Simulation summary

Within r2SCAN ΔSCF, a Zn atom (neighbours O at 1.83, 1.88 and 1.97 Å; nearest metal Zn at 2.80 Å; 2.24 Å from the defect) at interstitial H (charge +1; as a hydroxyl; nearest metals Zn at 2.2 Å, Ga at 2.4 Å, Zn at 2.6 Å, Zn at 2.7 Å and In at 2.7 Å) in amorphous InGaZnO4 (cooled at 270 K/ps) (remark: not checked against measurements; a learned potential made the glass; without the cell's charged background, about 0.2 eV higher per unit of positive charge) is found to have a core-level Zn 2p binding-energy shift (relative to its element's mean in the defect-free film) of 1.13 eV.

Within transition-state theory on r2SCAN+rVV10, bis(ethylcyclopentadienyl)ruthenium adsorbed on a full inhibitor layer of aniline (bound by aniline + OH* → C6H6N* + H2O; 2.3 per nm²) on hydroxylated monoclinic ZrO2(-111) facet bearing 4.5 bridging OH groups per square nanometer (A = 1.33 nm² per cell) (remark: not checked against measurements; with estimated vibrations) is found to have a Arrhenius activation energy of molecular desorption (250 °C) of 0.90 eV, a log10 of the prefactor of molecular desorption in s⁻¹ (250 °C) of 18.2, a log10 of the rate constant of molecular desorption in s⁻¹ (150 °C) of 7.5, a log10 of the rate constant of molecular desorption in s⁻¹ (250 °C) of 9.5 and a log10 of the rate constant of molecular desorption in s⁻¹ (350 °C) of 10.9.

Within HSE06 on r2SCAN geometries, an O atom (bonded to 3 Ga; 2.63 Å from the defect) at interstitial H (charge -1; as H on metal; nearest metals Ga at 1.6 Å, Ga at 2.2 Å, Ga at 2.5 Å, Ga at 2.6 Å and Ga at 3.2 Å) in Ga2O3 in the amorphous phase (remark: such values missed their lab check; a learned potential made the glass; usually not the lowest form at this charge; includes a lasting rearrangement of the glass) is found to have a quadrupole coupling C_Q of ¹⁷O of 5.48 MHz.

the gas-phase ion-pair dissociation e⁻ + ZnHCl → ZnCl⁺ + H⁻ + e⁻ was studied in ωB97M-V//ωB97X-D3(BJ) (remark: not checked against measurements), where its thermochemical threshold energy at 0 K equals 11.54 eV.

a slab model of the monoclinic Hf0.5Zr0.5O2 (111) surface (P21/c, free-standing, 5 cation layers) (alternating Hf and Zr planes, 2 H2O adsorbed per 49 Å² cell on each surface) was studied in r2SCAN+rVV10 (remark: not checked against measurements; sensitive to the arrangement of H), where its spacing between cation layers 1 and 2 (counted from the face with the higher vacuum level) equals 2.835 Å, its spacing between cation layers 2 and 3 (counted from the face with the higher vacuum level) equals 2.829 Å, its spacing between cation layers 3 and 4 (counted from the face with the higher vacuum level) equals 2.830 Å and its spacing between cation layers 4 and 5 (counted from the face with the higher vacuum level) equals 2.832 Å.

Within RPBE//rev-vdW-DF2, the reaction SiHCl3* → SiHCl2* + Cl* on Si-terminated tetragonal WSi2(112) is found to have an energy of the transition state relative to the gas-phase reactant of 0.89 eV.

Within LAK ΔSCF on r2SCAN geometries, an O atom (neighbours Ga at 1.98 Å (which has 5 O), Zn at 1.99 Å (4 O), In at 2.08 Å (5 O), In at 2.20 Å (6 O)) in amorphous multicomponent oxide with In, Ga and Zn cations in a mole ratio of 3:1:1 (pristine structure from quench run 1) (remark: not checked against measurements; a learned potential made the glass) is found to have a core-level O 1s binding-energy shift (relative to its element's mean in the defect-free film) of -0.15 eV.

Within r2SCAN ΔSCF on r2SCAN+rVV10 geometries, a surface Al atom (bonded to 6 Ru and 4 Al, and to I and Ti of the adsorbate; 0.1 Å below the adsorbate-free surface's top heavy atom; one of 2 alike) beside reacted TiI4 (split into I3Ti (on Al and Ru) and I (on Al and Ru)) on bare RuAl (110) substrate (surface coverage 1.00 nm⁻²) (remark: its lab check passed, but had no case like this; its calibration, in a metal, may not carry over; other products may be lower) is found to have a core-level Al 2p3/2 binding energy (from the Fermi level, calibrated to one measured line) of 72.00 eV.

Within transition-state theory on rev-vdW-DF2//r2SCAN+rVV10, the reaction HfCl4 → HfCl3* + Cl* at a full inhibitor layer of butylphosphonic acid (bound by BuPO3H2 → PC4H10O3* + ½ H2; 5.7 per nm²), less one molecule per cell, on clean Ru(0001) (A = 1.57 nm², P = 10 Pa) (remark: not checked against measurements; from a constrained structure, not a true saddle; the inhibitors move aside, over an unknown barrier; the reference layer relaxed to a lower form; the top may be a constrained point on the way into the layer; with estimated vibrations) is found to have a log10 of the net rate per site in s⁻¹, ignoring competing reactions (150 °C) of -19.5, a log10 of the net rate per site in s⁻¹, ignoring competing reactions (250 °C) of -15.7 and a log10 of the net rate per site in s⁻¹, ignoring competing reactions (350 °C) of -13.1.

Within r2SCAN-D4//ωB97X-D3(BJ), the gas-phase dissociative ionization e⁻ + Rh(thd) → Rh + thd⁺ (rearranged) + 2 e⁻ (thd: 2,2,6,6-tetramethyl-3,5-heptanedionato) (remark: not checked against measurements; a ground state's spin is unsure; an atom's spin-orbit lowering may be too small) is found to have a thermochemical threshold energy at 0 K of 9.54 eV.

the reaction Al(CH3)3Cl* + Rh(PF3)2* → Rh(CH3)(PF3)2* + Al(CH3)2Cl* on Rh(111) was studied in harmonic transition-state theory on rev-vdW-DF2 (remark: this method missed its lab check on barriers; a lower path, on which other bonds change too, may exist; only an estimate, as no saddle converged), where its log10 of the backward rate constant in s⁻¹ (300 °C, per site at unit coverages) equals -1.6.

Within ωB97M-V//ωB97X-D3(BJ), the gas-phase dissociation IrOBr3 → IrBr3 + O (remark: not checked against measurements) is found to have a bond dissociation energy at 0 K of 3.80 eV.

Within RPBE//r2SCAN+rVV10, the etch step (*Ge)SiF3 + *Ge-F → *Ge + *Ge + SiF4(g) (SiF4 leaving, with a neighbour's F; once the site has reacted with 2 F2) on Si0.5Ge0.5(100)-(2×1) with its dimer atoms each bearing one F (Si site with initial d(Si–F) = 1.56, 1.59, 1.59 Å and d(Si–Ge) = 2.36 Å, 1.22 nm² supercell) (remark: r2SCAN+rVV10 missed its lab check on desorption; one random arrangement of the alloy) is found to have a reaction energy (to the separated products) of -1.62 eV and a desorption energy of the gaseous product of -0.27 eV.

An O atom (bonded to 2 In, 1 Ga and 1 Zn at 1.93 to 2.31 Å) in amorphous multicomponent oxide with In, Ga and Zn cations in a mole ratio of 3:1:2 (pristine structure from quench run 1) was studied in HSE06 on r2SCAN geometries (remark: such values missed their lab check; a learned potential made the glass; the sign means little, as η is near 1), where its quadrupole coupling C_Q of ¹⁷O equals 4.68 MHz.

The reaction O-H* + SiH2Cl2 → O-SiH2Cl* + HCl (first ligand exchange) on hydroxyl-covered α-Al2O3(0001) surface bearing 15.3 bridging OH groups nm⁻² (A = 1.37 nm² per surface cell) was studied in RPBE//r2SCAN+rVV10 (remark: not checked against measurements), where its adsorption energy before reaction (negative if bound) equals 0.47 eV, its reaction energy (from the separated reactants to the separated products) equals 0.80 eV, its reaction energy (from the separated reactants to the separated products, at the best site found) equals 0.22 eV, its reaction energy (from the separated reactants to the adsorbed products, before desorption) equals 0.92 eV and its desorption energy of the gaseous product equals -0.12 eV.

A Zn atom (bonded to 4 O; to 5 O without the defect; 3.15 Å from the defect) at an O vacancy holding one H (charge -1; as H on metal; the missing O was bonded to 3 Ga; nearest metals Ga at 1.9 Å, Ga at 1.9 Å, Ga at 2.3 Å, Zn at 3.2 Å and Ga at 3.3 Å) in amorphous gallium-zinc oxide (2:1 Ga:Zn) was studied in r2SCAN (remark: such values missed their lab check; a learned potential made the glass; metals trap two of the electrons, and in HSE06 such forms are almost never as stable as charge +1), where its quadrupole coupling C_Q of ⁶⁷Zn equals -22.0 MHz and its field-gradient asymmetry η equals 0.49.

Within r2SCAN+rVV10, a cluster of 3 Co atoms on the clean β-Si3N4(0001) surface (lowest-energy flat-lying configuration) (remark: the surface is metastable, as it has a lower form) is found to have a shortest Co-Co distance within the cluster of 2.27 Å, a shortest distance to a surface N atom of 1.83 Å, a net Bader charge on the cluster of 1.18 e, a net Hirshfeld spin moment on the cluster of 6.8 μB and an adhesion energy against the free cluster frozen in this shape (positive if bound) of 9.26 eV.

the gas-phase reaction AuMe(PMe3) → AuMe + PMe3 was studied in PBE0-D3(BJ) (remark: this method missed its lab check), where its bond dissociation enthalpy at 298 K equals 196.8 kJ/mol and its reaction entropy at 298 K and 1 bar equals 147 J/(mol K).

the gas-phase protolysis MoH2Cp2 + CH3OH → MoH(CH3O)Cp2 + H2 was studied in transition-state theory with Eckart tunneling on r2SCAN-D4//ωB97X-D3(BJ) (remark: the same calculation in ωB97M-V missed its lab check on rates), where its log10 of the rate constant in cm³ molecule⁻¹ s⁻¹ (100 °C, high-pressure limit) equals -41.1, its log10 of the rate constant in cm³ molecule⁻¹ s⁻¹ (200 °C, high-pressure limit) equals -35.5, its log10 of the rate constant in cm³ molecule⁻¹ s⁻¹ (300 °C, high-pressure limit) equals -31.7 and its log10 of the rate constant in cm³ molecule⁻¹ s⁻¹ (400 °C, high-pressure limit) equals -29.0.

Within r2SCAN, zinc blende Ga0.75Sc0.25N with Y on 2.08% of the cation sites (stress-free, one quasi-random Ga35Sc12YN48 cell) (remark: not checked against measurements) is found to have a lattice constant a of 4.609 Å.

The etch step (*Si)(*SiH)2Si(OH) + HF(g) → (*Si)(*SiH)SiF(OH) + *SiH2 (HF breaking the Si-Si chain bond) on (110) surface of silicon with every outermost atom terminated by a single hydrogen atom (simulation cell of 1.25 nm²) was studied in transition-state theory on r2SCAN+rVV10 (remark: this method missed its lab check on barriers), where its log10 of the rate of crossing the barrier in s⁻¹ (from the gas at 1 Torr, per free site, 25 °C) equals -19.7, its log10 of the rate of crossing the barrier in s⁻¹ (from the gas at 1 Torr, per free site, 250 °C) equals -10.1, its log10 of the rate of crossing the barrier in s⁻¹ (from the gas at 1 Torr, per free site, 600 °C) equals -4.9, its log10 of the rate constant of crossing the barrier in s⁻¹ (from the adsorbed state, 25 °C) equals -17.2, its log10 of the rate constant of crossing the barrier in s⁻¹ (from the adsorbed state, 250 °C) equals -4.7 and its log10 of the rate constant of crossing the barrier in s⁻¹ (from the adsorbed state, 600 °C) equals 1.9.

Within PBE0-D3(BJ)/SMD//B3LYP-D4, Si–Si cleavage through H3PO4-assisted water attack on Si(SiH3)F2-SiH3 (a molecular model of silicon) in aqueous solution (3 additional explicit H₂O, etchant at 1 mol L⁻¹, associative reaction path) (remark: this method missed its lab check) is found to have a Gibbs energy of the reactant complex relative to the separated reactants (25 °C) of 16.4 kJ/mol, a Gibbs energy of the first transition state relative to the separated reactants (Si-O forms and H transfer, 25 °C) of 55.9 kJ/mol, a Gibbs energy of the intermediate relative to the separated reactants (adduct, 25 °C) of 36.3 kJ/mol, a Gibbs energy of the second transition state relative to the separated reactants (Si-Si breaks and 2 H transfers, 25 °C) of 84.8 kJ/mol and a Gibbs energy of the product complex relative to the separated reactants (25 °C) of -77.9 kJ/mol.

the gas-phase reaction HfCl4 + Si(OH)(CH3)(OSiH3)2 → Hf(OSi(CH3)(OSiH3)2)Cl3 + HCl (second reactant: a molecular model of a silanol beside a methyl; surface modeled: a low-k organosilicate) was studied in PBE0-D3(BJ)//ωB97X-D3(BJ) (remark: not checked against measurements; the saddle lies below the separated products; another of the model's groups binds in the highest saddle, which may lie too low), where its activation enthalpy at 298 K (from separated reactants, singlet path) equals -30.5 kJ/mol.

the elementary step NH3* + Br* → NH2* + HBr* on Mo(321) was studied in optB88-vdW//rev-vdW-DF2 (remark: the same calculation in rev-vdW-DF2 missed its lab check; only an estimate, as no saddle converged), where its activation barrier from the separately adsorbed reactants equals 1.60 eV.